First-principles data

CoIrPt8 in P4/m, #83; revTPSS (remark: doubtful: it includes the strain energy of another functional's geometry); energy of mixing from CoPt4 and IrPt4 in the I4/m structure: -10.43 meV/atom